Relaxed structures from a DFT study of Ti on Ga's site at the Ga core of the 30° Shockley partial in GaAs (F-43m)

They can include metastable forms and reference structures, such as a clean host or a free molecule. Learned potentials proposed many of the starting structures, and made any amorphous part.

The defect in the dipole's cell (As288Ga287Ti, charge +1), relaxed in r2SCAN:
576
Lattice="21.4436 -19.6645 0.9696 20.3312 19.6645 -0.8532 0 0 16.0337" pbc="T T T"
As 12.493 9.405 -0.364
Ga 28.722 10.222 -0.286
As 17.195 6.133 -0.186
As 24.15 6.121 -0.153
Ga 19.516 6.939 -0.153
Ga 26.455 6.936 -0.206
As 19.49 9.393 -0.165
As 26.426 9.387 -0.209
Ga 14.829 10.206 -0.238
Ga 21.807 10.205 -0.158
As 14.861 12.673 -0.214
Ga 17.26 3.681 -0.121
Ga 24.215 3.67 -0.1
As 21.808 12.66 -0.122
Ga 17.197 13.481 -0.131
Ga 24.118 13.476 -0.149
As 24.14 15.931 -0.074
Ga 22.023 0.399 0.042
As 17.267 15.939 -0.035
Ga 19.6 16.782 -0.015
As 12.97 -0.458 0.141
Ga 15.215 0.412 0.051
Ga 26.853 -2.856 0.232
As 31.607 -3.587 0.334
Ga 12.988 -2.919 0.287
Ga 10.73 -6.307 0.471
Ga 31.606 -6.092 0.489
As 10.758 -3.898 0.477
As 8.393 -7.009 0.597
Ga 6.103 -2.902 0.721
Ti 33.957 -2.787 0.859
As 6.143 -0.428 0.86
Ga 3.907 0.444 0.968
As 41.232 -0.421 1.104
Ga 38.95 0.425 1.166
As 4.223 2.886 1.205
Ga 6.584 3.686 1.268
As 34.212 -0.388 1.354
As 6.637 6.144 1.369
Ga 34.488 3.75 1.507
As 34.528 6.189 1.537
Ga 8.982 6.926 1.556
Ga 11.326 10.245 1.614
As 11.428 2.808 1.682
As 32.194 2.989 1.669
As 13.689 6.13 1.719
Ga 29.906 6.994 1.672
As 29.891 9.433 1.695
As 9.584 -0.624 1.764
Ga 13.743 3.673 1.796
Ga 27.675 3.679 1.849
As 27.62 6.134 1.79
Ga 16.017 6.944 1.803
As 16.001 9.403 1.781
As 22.961 9.388 1.842
Ga 18.328 10.209 1.837
Ga 25.271 10.2 1.804
As 25.264 12.652 1.836
As 30.05 -0.403 1.948
As 18.431 2.857 1.908
As 25.38 2.855 1.908
Ga 20.744 3.67 1.918
As 20.679 6.123 1.86
Ga 22.991 6.935 1.852
As 18.344 12.667 1.876
Ga 20.665 13.486 1.894
As 23.217 -0.42 2.045
Ga 25.516 0.404 2.006
As 20.717 15.942 1.982
Ga 23.034 16.775 1.961
As 16.277 -0.416 2.112
Ga 11.767 0.394 2.075
Ga 18.574 0.408 2.067
As 18.736 -16.781 2.213
Ga 21.051 -15.952 2.178
As 21.042 -3.686 2.188
Ga 16.409 -2.869 2.216
Ga 23.352 -2.87 2.189
As 21.109 -13.499 2.253
Ga 16.5 -12.668 2.313
Ga 23.43 -12.682 2.262
As 16.502 -10.219 2.335
As 23.45 -10.226 2.289
Ga 18.811 -9.405 2.291
Ga 25.775 -9.415 2.332
As 18.789 -6.953 2.273
As 25.766 -6.957 2.304
Ga 21.1 -6.138 2.256
As 14.117 -3.706 2.307
As 28.056 -3.683 2.276
Ga 30.371 -2.811 2.316
Ga 14.156 -6.159 2.352
Ga 28.091 -6.14 2.378
Ga 9.558 -3.012 2.409
Ga 32.161 0.668 2.423
As 30.447 -10.26 2.482
Ga 11.876 -9.442 2.468
As 11.862 -7 2.496
As 32.785 -6.936 2.531
Ga 7.235 -6.203 2.616
Ga 35.127 -6.16 2.738
As 7.252 -3.758 2.671
Ga 7.497 0.413 2.747
As 35.22 -3.665 2.828
Ga 37.598 -2.872 2.954
As 2.838 -0.424 2.978
Ga 0.558 0.426 3.04
As 37.799 -0.422 3.152
Ga 35.542 0.436 3.322
As 7.798 2.827 3.26
As 35.625 2.899 3.478
Ga 10.171 3.585 3.608
As 10.164 6.071 3.593
Ga 33.379 6.989 3.563
As 12.493 9.406 3.646
Ga 31.081 3.843 3.689
As 31.051 6.257 3.678
Ga 12.492 6.929 3.697
Ga 28.736 10.222 3.719
As 14.926 2.853 3.843
As 28.839 2.86 3.84
As 17.189 6.127 3.823
Ga 26.463 6.947 3.799
As 19.49 9.393 3.843
As 26.432 9.398 3.798
Ga 14.822 10.224 3.767
As 14.843 12.695 3.796
As 21.915 2.853 3.931
Ga 17.252 3.671 3.892
Ga 24.217 3.671 3.906
As 24.158 6.124 3.853
Ga 19.511 6.937 3.857
Ga 21.808 10.209 3.85
As 21.818 12.666 3.886
Ga 17.182 13.488 3.878
Ga 24.133 13.486 3.858
As 24.184 15.945 3.933
Ga 22.059 0.403 4.039
Ga 28.91 0.382 3.977
As 17.249 15.944 3.991
Ga 19.578 16.779 4.001
As 19.765 -0.418 4.061
As 26.627 -0.422 4.052
Ga 15.056 0.409 4.086
As 22.188 -16.779 4.176
Ga 24.518 -15.95 4.186
Ga 17.597 -15.947 4.238
As 17.577 -3.691 4.216
As 24.534 -3.692 4.214
Ga 19.877 -2.869 4.183
Ga 26.851 -2.864 4.249
As 12.733 -0.437 4.197
As 17.645 -13.494 4.302
As 24.586 -13.496 4.27
Ga 19.956 -12.677 4.266
Ga 26.918 -12.685 4.332
As 19.967 -10.222 4.293
Ga 22.284 -9.408 4.29
As 15.328 -6.965 4.341
As 22.266 -6.954 4.269
Ga 17.631 -6.142 4.279
Ga 24.586 -6.144 4.293
Ga 12.94 -2.886 4.299
As 13.05 -10.242 4.439
As 26.95 -10.223 4.35
Ga 15.349 -9.412 4.352
As 29.297 -6.935 4.407
As 31.662 -3.583 4.395
Ga 29.284 -9.41 4.459
Ga 10.671 -6.144 4.488
Ga 31.625 -6.071 4.501
As 10.638 -3.664 4.501
As 8.384 -6.995 4.605
Ga 6.173 -2.903 4.724
As 6.419 -0.439 4.818
Ga 34.035 -2.836 4.866
Ga 4.095 0.418 4.94
Ga 32.256 0.653 4.908
As 41.161 -0.422 5.131
Ga 38.879 0.425 5.216
As 4.251 2.874 5.204
As 34.381 -0.428 5.296
Ga 6.599 3.676 5.261
As 6.648 6.138 5.365
Ga 34.508 3.77 5.506
As 32.227 2.984 5.644
As 34.535 6.205 5.551
Ga 8.987 6.928 5.557
Ga 11.326 10.253 5.623
As 11.386 2.785 5.713
As 13.676 6.114 5.732
Ga 29.902 7.002 5.709
As 29.89 9.438 5.714
Ga 13.723 3.649 5.813
Ga 27.667 3.684 5.827
As 27.616 6.138 5.797
Ga 16.007 6.939 5.808
As 15.994 9.401 5.783
Ga 18.324 10.207 5.843
Ga 25.269 10.196 5.814
As 18.437 2.858 5.913
As 25.373 2.855 5.916
Ga 20.747 3.671 5.924
As 20.681 6.123 5.866
Ga 22.993 6.934 5.856
As 22.96 9.386 5.85
As 25.258 12.645 5.851
As 18.342 12.665 5.878
Ga 20.664 13.486 5.896
As 30.235 -0.353 5.95
Ga 18.592 0.408 6.038
Ga 25.48 0.403 6.043
As 20.722 15.942 5.981
Ga 23.039 16.781 5.955
As 16.302 -0.422 6.058
As 23.192 -0.423 6.071
As 18.723 -16.78 6.229
Ga 21.041 -15.95 6.192
As 21.04 -3.686 6.201
Ga 16.41 -2.874 6.208
Ga 23.351 -2.872 6.199
As 21.105 -13.496 6.263
Ga 16.507 -12.661 6.323
Ga 23.425 -12.674 6.272
As 16.505 -10.214 6.349
As 23.451 -10.219 6.297
Ga 18.813 -9.402 6.303
Ga 25.777 -9.407 6.342
As 18.788 -6.951 6.287
As 25.775 -6.948 6.312
Ga 14.161 -6.163 6.346
Ga 21.099 -6.138 6.268
As 14.119 -3.711 6.284
As 28.075 -3.66 6.284
Ga 30.397 -2.785 6.317
Ga 11.626 0.383 6.271
Ga 11.876 -9.446 6.442
As 11.865 -7.005 6.437
Ga 28.101 -6.122 6.382
As 30.45 -10.26 6.489
As 32.787 -6.934 6.544
Ga 7.229 -6.216 6.635
Ga 9.525 -3.011 6.626
As 7.226 -3.776 6.717
Ga 35.125 -6.149 6.772
As 35.18 -3.689 6.881
As 2.875 -0.417 6.916
Ga 7.353 0.433 6.948
Ga 37.532 -2.872 6.967
Ga 0.588 0.425 6.997
As 37.714 -0.414 7.208
As 9.518 -0.617 7.256
As 7.759 2.853 7.289
Ga 35.425 0.454 7.356
As 35.604 2.908 7.491
Ga 10.149 3.602 7.631
As 10.155 6.082 7.604
Ga 33.369 7 7.575
Ga 31.079 3.733 7.683
As 31.069 6.183 7.68
Ga 12.488 6.932 7.706
As 12.493 9.406 7.653
Ga 28.723 10.221 7.73
As 14.947 2.852 7.85
As 28.81 2.887 7.839
As 17.194 6.136 7.828
Ga 26.456 6.936 7.811
As 26.426 9.386 7.807
Ga 14.827 10.214 7.779
As 14.855 12.677 7.805
Ga 28.991 0.445 7.915
As 21.911 2.851 7.942
Ga 17.259 3.683 7.895
Ga 24.215 3.67 7.916
As 24.15 6.122 7.863
Ga 19.515 6.941 7.863
As 19.487 9.395 7.851
Ga 21.805 10.206 7.859
As 21.805 12.661 7.895
Ga 17.187 13.487 7.884
Ga 24.116 13.476 7.867
As 24.139 15.93 7.945
As 26.696 -0.409 8.03
As 17.252 15.943 7.978
Ga 19.585 16.78 8.002
As 19.722 -0.416 8.078
Ga 15.215 0.413 8.068
Ga 22.023 0.4 8.058
As 22.197 -16.781 8.176
Ga 24.526 -15.954 8.184
As 17.56 -3.685 8.226
As 24.539 -3.685 8.221
Ga 19.864 -2.866 8.191
Ga 26.855 -2.856 8.247
As 12.97 -0.458 8.158
Ga 17.584 -15.951 8.254
As 17.641 -13.496 8.314
As 24.589 -13.499 8.269
Ga 19.953 -12.678 8.277
Ga 26.923 -12.696 8.334
As 19.97 -10.224 8.302
Ga 22.285 -9.407 8.299
As 22.271 -6.953 8.277
Ga 17.619 -6.138 8.289
Ga 24.59 -6.139 8.299
Ga 12.988 -2.919 8.304
As 13.028 -10.217 8.45
As 26.951 -10.231 8.356
Ga 15.338 -9.409 8.362
As 15.312 -6.959 8.352
As 29.292 -6.938 8.415
As 31.641 -3.587 8.408
Ga 29.282 -9.413 8.465
Ga 10.731 -6.308 8.488
Ga 31.618 -6.07 8.508
As 10.759 -3.899 8.494
As 8.393 -7.01 8.613
Ga 6.102 -2.902 8.739
Ga 33.991 -2.803 8.878
As 6.143 -0.428 8.877
Ga 3.906 0.443 8.985
As 41.229 -0.422 9.119
Ga 38.943 0.417 9.182
As 4.222 2.885 9.223
As 34.163 -0.365 9.302
Ga 6.584 3.686 9.285
As 6.637 6.143 9.386
Ga 34.487 3.752 9.53
As 34.527 6.192 9.557
Ga 8.982 6.927 9.572
Ga 11.325 10.249 9.63
As 11.428 2.808 9.699
As 32.19 2.996 9.694
As 13.688 6.13 9.735
Ga 29.906 6.996 9.691
As 29.891 9.434 9.712
As 9.584 -0.624 9.781
Ga 13.743 3.673 9.813
As 27.62 6.136 9.807
Ga 16.016 6.944 9.819
As 16 9.402 9.796
Ga 25.271 10.2 9.821
As 18.431 2.858 9.923
As 25.378 2.856 9.924
Ga 20.744 3.671 9.934
Ga 27.673 3.681 9.865
As 20.679 6.123 9.876
Ga 22.991 6.935 9.868
As 22.961 9.388 9.858
Ga 18.326 10.212 9.854
As 18.34 12.669 9.891
As 25.264 12.651 9.852
Ga 20.661 13.486 9.911
As 30.04 -0.403 9.969
Ga 25.512 0.405 10.021
As 20.709 15.942 9.998
Ga 23.027 16.775 9.978
As 16.277 -0.416 10.129
As 23.214 -0.42 10.06
Ga 11.767 0.394 10.092
Ga 18.575 0.409 10.083
As 18.733 -16.786 10.23
Ga 21.046 -15.954 10.196
As 21.038 -3.686 10.203
Ga 16.409 -2.868 10.232
Ga 23.347 -2.87 10.201
As 21.108 -13.501 10.27
Ga 16.499 -12.666 10.332
Ga 23.428 -12.683 10.279
As 23.449 -10.228 10.306
Ga 18.811 -9.404 10.308
Ga 25.773 -9.415 10.348
As 18.788 -6.953 10.29
As 25.764 -6.959 10.32
Ga 21.099 -6.138 10.272
As 14.117 -3.705 10.324
As 28.045 -3.68 10.294
Ga 30.36 -2.816 10.323
As 16.502 -10.218 10.353
Ga 14.156 -6.159 10.37
Ga 28.087 -6.137 10.389
Ga 9.558 -3.012 10.425
Ga 32.168 0.657 10.391
As 30.448 -10.261 10.498
Ga 11.876 -9.442 10.488
As 11.862 -7 10.514
As 32.79 -6.938 10.546
Ga 7.235 -6.204 10.632
As 7.253 -3.759 10.688
Ga 35.129 -6.154 10.766
Ga 7.497 0.413 10.764
As 35.19 -3.695 10.861
Ga 37.546 -2.886 10.959
As 2.837 -0.425 10.994
Ga 0.556 0.422 11.054
As 37.792 -0.435 11.165
Ga 35.513 0.372 11.262
As 7.797 2.826 11.277
As 35.617 2.857 11.482
Ga 10.171 3.584 11.625
As 10.163 6.07 11.609
Ga 33.379 6.986 11.583
Ga 31.079 3.848 11.706
As 31.05 6.261 11.698
Ga 12.492 6.927 11.714
As 12.492 9.404 11.662
Ga 28.736 10.222 11.737
As 17.189 6.125 11.839
Ga 26.462 6.948 11.817
As 26.431 9.398 11.815
Ga 14.825 10.211 11.789
As 14.85 12.678 11.81
As 14.926 2.853 11.86
As 21.915 2.853 11.948
As 28.836 2.865 11.856
Ga 17.252 3.67 11.908
Ga 24.216 3.671 11.923
As 24.158 6.124 11.87
Ga 19.512 6.937 11.873
As 19.49 9.393 11.859
Ga 21.808 10.208 11.867
As 21.818 12.666 11.901
Ga 17.182 13.484 11.9
Ga 24.133 13.486 11.874
As 24.184 15.945 11.948
Ga 28.902 0.387 11.989
As 17.232 15.941 11.996
Ga 19.567 16.777 12.018
As 19.765 -0.418 12.078
As 26.62 -0.42 12.068
Ga 15.057 0.409 12.102
Ga 22.058 0.403 12.056
As 22.186 -16.782 12.193
Ga 24.516 -15.952 12.203
As 17.577 -3.691 12.233
As 24.518 -3.694 12.229
Ga 19.877 -2.869 12.2
As 12.733 -0.437 12.214
Ga 17.579 -15.96 12.251
As 17.64 -13.504 12.317
As 24.584 -13.498 12.286
Ga 19.951 -12.682 12.282
Ga 26.917 -12.687 12.349
As 19.964 -10.227 12.309
Ga 22.28 -9.411 12.306
As 22.262 -6.957 12.286
Ga 17.63 -6.142 12.296
Ga 24.581 -6.147 12.307
Ga 12.941 -2.886 12.316
Ga 26.827 -2.864 12.251
As 26.948 -10.225 12.366
Ga 15.349 -9.412 12.37
As 15.328 -6.965 12.358
As 29.293 -6.937 12.419
As 31.648 -3.588 12.407
As 13.05 -10.244 12.458
Ga 29.282 -9.412 12.473
Ga 10.671 -6.143 12.505
Ga 31.62 -6.072 12.507
As 10.638 -3.664 12.518
As 8.384 -6.995 12.622
Ga 6.173 -2.903 12.739
As 6.418 -0.439 12.835
Ga 34.02 -2.836 12.857
Ga 32.249 0.647 12.875
Ga 4.094 0.417 12.956
As 41.161 -0.424 13.147
Ga 38.879 0.421 13.211
As 4.251 2.873 13.22
As 34.378 -0.431 13.292
Ga 6.599 3.676 13.278
As 6.647 6.137 13.382
Ga 34.506 3.744 13.507
As 34.536 6.185 13.567
Ga 8.987 6.925 13.573
Ga 11.325 10.247 13.639
As 11.385 2.784 13.73
As 32.223 2.97 13.654
As 13.677 6.112 13.748
Ga 29.901 7.003 13.728
As 29.889 9.44 13.733
Ga 13.723 3.647 13.83
Ga 27.665 3.685 13.843
As 27.615 6.139 13.815
Ga 16.009 6.932 13.828
As 15.999 9.393 13.803
Ga 25.269 10.196 13.831
As 18.437 2.857 13.93
As 25.372 2.855 13.934
Ga 20.748 3.67 13.941
As 20.681 6.122 13.883
Ga 22.993 6.934 13.873
As 22.96 9.386 13.867
Ga 18.327 10.204 13.861
As 25.258 12.645 13.867
As 18.346 12.662 13.895
Ga 20.668 13.485 13.914
As 30.231 -0.347 13.957
As 20.722 15.942 13.993
Ga 23.039 16.782 13.969
As 16.302 -0.422 14.076
As 23.19 -0.423 14.089
Ga 18.593 0.408 14.056
Ga 25.478 0.403 14.06
As 18.718 -16.784 14.24
Ga 21.036 -15.953 14.207
As 21.037 -3.688 14.22
Ga 16.41 -2.874 14.226
Ga 23.347 -2.872 14.218
As 21.102 -13.499 14.279
Ga 16.504 -12.667 14.337
Ga 23.422 -12.677 14.289
As 23.448 -10.222 14.314
Ga 18.811 -9.405 14.319
As 18.786 -6.954 14.305
As 25.768 -6.952 14.328
Ga 21.097 -6.14 14.285
As 14.119 -3.711 14.302
As 28.039 -3.669 14.288
Ga 30.337 -2.781 14.283
Ga 11.626 0.382 14.288
As 16.503 -10.219 14.366
Ga 25.774 -9.411 14.358
Ga 14.161 -6.163 14.363
Ga 28.094 -6.129 14.391
As 30.449 -10.262 14.503
Ga 11.876 -9.445 14.46
As 11.865 -7.005 14.455
As 32.782 -6.936 14.554
Ga 9.525 -3.01 14.643
Ga 7.229 -6.215 14.651
As 7.226 -3.775 14.733
Ga 35.128 -6.184 14.781
As 35.175 -3.699 14.908
As 2.875 -0.416 14.933
Ga 37.559 -2.869 14.99
Ga 0.588 0.425 15.011
Ga 7.353 0.433 14.965
As 37.732 -0.416 15.22
As 9.517 -0.617 15.272
Ga 35.438 0.419 15.347
As 7.76 2.853 15.305
As 35.596 2.883 15.507
Ga 10.149 3.601 15.648
As 10.155 6.081 15.621
Ga 33.371 6.993 15.586
Ga 31.08 3.727 15.688
As 31.07 6.178 15.696
Ga 12.488 6.929 15.723
Ga 28.993 0.445 15.924
As 14.948 2.851 15.867
As 28.81 2.887 15.855
As 26.698 -0.41 16.048
As 21.911 2.851 15.959
As 19.722 -0.416 16.096
As 22.196 -16.781 16.191
Ga 24.526 -15.954 16.2
As 17.56 -3.686 16.244
As 24.537 -3.686 16.241
Ga 19.864 -2.867 16.21
Ga 17.58 -15.964 16.268
As 17.636 -13.506 16.329
As 24.589 -13.499 16.285
Ga 19.949 -12.684 16.293
As 19.967 -10.228 16.318
Ga 22.284 -9.41 16.316
As 22.27 -6.955 16.295
Ga 17.618 -6.14 16.306
Ga 24.589 -6.14 16.317
Ga 26.923 -12.697 16.35
As 26.949 -10.232 16.373
Ga 15.337 -9.412 16.378
As 15.312 -6.96 16.369
As 29.281 -6.944 16.43
As 13.028 -10.223 16.465
Ga 29.282 -9.421 16.482
